[DFT-LDA] tetragonal HfSi4C3Ge2 (space group I-4m2, tetragonal): density of states within about 0.2 eV of the Fermi level = 0.284 states/eV per atom
[r2SCAN meta-GGA] hexagonal close-packed osmium, at 5 GPa: density of states within about 0.2 eV of the Fermi level = 0.556 states/eV per atom, mean Fermi velocity = 8.380 10⁵ m/s
[revPBE] rhombohedral Ta8C5 (space group R-3m, rhombohedral): volume = 13.4 Å³/atom
[DFT (PBE)] tetragonal HfMoO5 (space group I4mm, tetragonal): density = 4.314 g/cm³, mean distance to the nearest neighbour = 1.865 Å, lattice constant a = 5.309 Å, lattice constant c = 9.682 Å, mean distance from the Hf site to its 5 nearest neighbours = 2.029 Å
[DFT (PBEsol)] orthorhombic MoWO5 (space group Amm2, orthorhombic): density of states within about 0.2 eV of the Fermi level = 0.327 states/eV per atom
[r2SCAN meta-GGA] orthorhombic Y2Se2HI (space group Pmm2, orthorhombic), +3% biaxial strain in the (010) plane: calculated band gap = 0.47 eV
[DFT (PBEsol)] NaNbO3 (space group R3c): formation energy = -2.56 eV/atom; vs experiment: NaNbO3 (orthorhombic, Pbcm): formation enthalpy = -1287 kJ/mol, or -2.668 eV/atom (298 K)
[DFT (PBEsol)] CaHfPd7Hg3 (space group Pm): formation energy = -0.38 eV/atom
[WC] rhombohedral CsGeBr3 (space group R3m), +2% biaxial strain in the (0001) plane: calculated band gap = 1.58 eV
[DFT (PBE)] 8H-zinc monosulfide (space group P6_3mc, hexagonal), +4.5% uniaxial strain along [0001], other dimensions held: calculated smallest direct gap = 1.733 eV; vs experiment: unstrained ZnS (8H, P63mc): band gap = 3.83 eV
[DFT (PBEsol)] cubic VPtSi (space group F-43m, cubic): density of states within about 0.2 eV of the Fermi level = 0.792 states/eV per atom, mean Fermi velocity = 1.698 10⁵ m/s, spin polarisation near the Fermi level = 94.58 %, shear modulus (Hill average) = 51.44 GPa, Young's modulus (Hill average) = 141.4 GPa, elastic constant C11 = 228.7 GPa
[PW91] tetragonal CuSnO2 (space group P4mm, tetragonal): density of states within about 0.2 eV of the Fermi level = 0.441 states/eV per atom, mean Fermi velocity = 3.312 10⁵ m/s
[GFN1-xTB (tight binding)] Sn3Si5 (space group P3m1): bulk modulus = 66 GPa
[DFT (PBE)] monoclinic Cs2Ge2Cl3Br3 (space group Cm, monoclinic): transverse speed of sound in a polycrystal = 1.277 km/s, elastic Debye temperature = 127.0 K
[r2SCAN+D3(BJ)] tetragonal GaAl2SbAs2 (space group I-4m2, tetragonal): formation energy = -0.39 eV/atom
[PET-OMat-S (machine-learned potential)] A-neodymium sesquioxide, +0.5% biaxial strain in the (0001) plane: energy relative to the unstrained cell = 0.515 meV/atom, mean in-plane stress, positive in tension = 1.084 GPa
[DFT (PBE)] PbAl2TiO6 (space group I-42m), at 10 GPa: change in volume = -5.516 %
[DFT (PBE)] tetragonal AuCu2AsTe4 (space group P-42m, tetragonal): density of states within about 0.2 eV of the Fermi level = 0.571 states/eV per atom
[SevenNet-0 (machine-learned potential)] T-La2CuO4 (space group I4/mmm), +1% biaxial strain in the (001) plane: energy relative to the unstrained cell = 1.991 meV/atom, mean in-plane stress, positive in tension = 2.244 GPa
[DFT (PBE)] HfTi2SiO8 (space group Pm) (remark: doubtful: it includes the strain energy of another functional's geometry): formation energy = -2.90 eV/atom
[DFT (PBEsol)] tetragonal TlInP2 (space group P4/mmm, tetragonal): volume = 22.7 Å³/atom
[DFT (PBE)] WMoTe4, 2D slab, -2.4% biaxial strain in its plane: electron affinity = 3.59 eV
[MACE-MPA-0 (machine-learned potential)] tetragonal Ti2HfCN2 (space group I4/mmm, tetragonal), -4.5% uniaxial strain along [001]: energy relative to the unstrained cell = 41.56 meV/atom, uniaxial stress, positive in tension = -29.79 GPa
[HSE06@PBE] monoclinic WMo3O12 (space group Pm, monoclinic), +1.5% uniaxial strain along [100]: calculated band gap = 3.32 eV